DFT results

formula & symmetry & functional & lowest direct exciton binding energy [eV] & energy of the lowest optically active exciton [eV] & BSE refractive index at 589 nm \\
\hline
YTlB$_2$O$_6$ & R$\bar{3}$, No. 148 & HSE06+BSE & 0.871 & 3.921 & 1.998 \\
C6H6B2F2O4 & P-1 & HSE06+BSE & 1.402 & 2.727 & 1.852 \\